{"formula": "orthorhombic Ga5Al2N7", "sg": "Imm2", "case": "Imm2 atomic arrangement with 43% mixed pairs", "xc": "SOGGA", "remark": "doubtful: it includes the strain energy of another functional's geometry", "heat of formation [eV per atom]": -0.85}